Simulation summary

crystal	space group	theory	formation energy [eV/atom]
La<sub>2</sub>Te<sub>2</sub>HF	P-6m2	HSE06	-2.22